## In2ZnMg6 (P-62m, no. 189)
GGA-PBEsol results
atomic volume: 21.3 Å³/atom

## BaSbAs (P21/m, no. 11)
r²SCAN results
shortest nearest-neighbor distance: 2.526 Å

## AlCuAgTi (P4mm, no. 99), neutral Al_Ag, 32-atom host supercell, chemical potentials taken from the elemental phases
MACE-MPA-0 (machine-learned potential) results
formation enthalpy: -0.62 eV

## Sc7Hf2 (P-31m)
HSE results
mean density of states in a window of roughly ±0.4 eV centred on EF: 1.118 states/eV per atom

## InPdPtY (F-43m, no. 216), (110)-oriented surface, film 9.5 angstroms in thickness
r²SCAN results
surface energy: 1.06 J m-2

## ordered AlAs0.5Sb0.5 (Pmc21, no. 26), neutral v_Al (site 2 of 2), 64-atom host supercell, chemical potentials taken from the elemental phases
DFT-LDA results
remark: doubtful: it includes the strain energy of another functional's geometry
formation enthalpy: 3.26 eV

## Zn3BeSe4 (I-42m, no. 121), (100)-oriented surface, film 11.0 angstroms in thickness
WC results
electron affinity: 4.91 eV

## Ti4MoC4 (I4/m), (001) surface, 8.6 Å film
HSE results
remark: doubtful: it includes the strain energy of another functional's geometry
surface energy: 1.76 J m-2

## Fr2CdTe2 (Ibam), In substituting for Cd, 1 in 6
GGA-PBEsol results
ΔE_sub: 0.80 eV

## Ag3Ca3AsSb2 (P-62m, no. 189), (10-10)-oriented surface, film 12.7 angstroms in thickness
SCAN+rVV10 results
surface energy: 0.99 J m-2

## infinite-layer CuSrO2 (P4/mmm, no. 123)
optB88-vdW results
mean density of states in a window of roughly ±0.4 eV centred on EF: 0.196 states/eV per atom

## GdNiP (P63/mmc)
r²SCAN results
mean density of states in a window of roughly ±0.4 eV centred on EF: 0.373 states/eV per atom
spin polarization near the Fermi level: 30.26 %
maximum local spin moment: 6.856 μ_B

## PtRh2Fe (P4/mmm, no. 123), neutral v_Pt, 32-atom simulation cell
r²SCAN results
average outward displacement of the defect's nearest neighbors: -0.047 Å
maximum change in position of a host atom: 0.053 Å

## In2PtCa8 (C2/m, no. 12), (001)-oriented surface, film 13.5 angstroms in thickness
AM05 results
remark: doubtful: it includes the strain energy of another functional's geometry
surface energy: 0.88 J m-2

## Pd2YMg (P4/mmm, no. 123), (110)-oriented surface, film 9.5 angstroms in thickness
r2SCAN+D3(BJ) results
workfunction: 3.57 eV

## Y3Ge2 (P4/mbm, no. 127), (101)-oriented surface, film 5.5 angstroms in thickness
r2SCAN+SOC results
workfunction: 3.18 eV

## TaAl (I41/amd), Ge substituting for Al, 1 in 18
r2SCAN+SOC results
mean density of states in a window of roughly ±0.4 eV centred on EF: 0.521 states/eV per atom

## CoRhRu (I4mm, no. 107)
PET-OMat-S (machine-learned potential) results
elastic constant C44: 188.3 GPa
ν_VRH: 0.227
polycrystalline P-wave velocity: 6.008 km s⁻¹
transverse wave speed cT in a polycrystalline solid: 3.570 km s⁻¹
Debye temperature derived from elastic moduli: 502.2 K

## VMn3Ag3Se8 (R-3m, no. 166)
r2SCAN+rVV10 results
mean density of states in a window of roughly ±0.4 eV centred on EF: 0.377 states/eV per atom
spin polarization near the Fermi level: 90.98 %
maximum local spin moment: 4.039 μ_B

## Sc2GeSb2Te7 (P-3m1, no. 164), P_Te (next to 3 Sc), 1 of 21 replaced
DFT-LDA results
remark: doubtful: it includes the strain energy of another functional's geometry
ΔE_sub: 1.13 eV

## PbCsCl2Br (P4/mbm, no. 127), (101)-oriented surface, film 9.4 angstroms in thickness
GGA-PBEsol results
valence band maximum below the vacuum level: 5.84 eV

## ZnCuLuAs2 (P3m1, no. 156)
SevenNet-0 (machine-learned potential) results
E_f: -0.64 eV per atom

## ordered Mg0.5Zn0.5MoN2 (P-3m1, no. 164)
RS-DDH results
calculated largest energy gap near the Fermi level: 1.177 eV
calculated energy gap between occupied and unoccupied states: 1.177 eV

## Hg3SnSe4 (I-42m, no. 121)
r²SCAN results
lattice constant a: 6.329 Å
c-axis lattice parameter: 12.60 Å
density: 6.819 g cm⁻³
average nearest-neighbor distance ⟨dNN⟩: 2.714 Å
shortest nearest-neighbor distance: 2.689 Å